Calculated properties

According to optB86b-vdW, a (0 1 0)-oriented Pb$_2$CdSe$_2$Te surface (Immm) (12.1 Å film) (remark: doubtful: it includes the strain energy of another functional's geometry) has a surface energy γ of 0.33 J m-2. According to DFT-HSE06, MgHg$_2$SeTe$_2$ (Cm) has a smallest interatomic separation of 2.569 Å.